Calculated properties

[HSE06] V_O near the interface of m-HfO₂ (001) over amorphous SiO₂, at a depth of 1.9 Å in amorphous SiO₂ from interface 2, 2-fold coordinated by Si (remark: one site in one model; a metastable level; this method missed its lab check): optical charge-transition level (+1 → 0) above E_V of m-HfO₂ = 3.06 eV, structural relaxation energy after vertical charging, q = +1 to q = 0 = 2.01 eV, mass-weighted displacement ΔQ between charge states +1 and 0 = 2.9 amu^½ Å